Calculated properties

With PBEsol, we obtain for rhombohedral BaTiO₃ (+2% biaxial strain in the (0001) plane) a hole mass (harmonic mean over directions) of 1.321 m_e, an energy relative to the unstrained cell of 9.554 meV/atom and a mean in-plane stress, positive in tension of 5.847 GPa.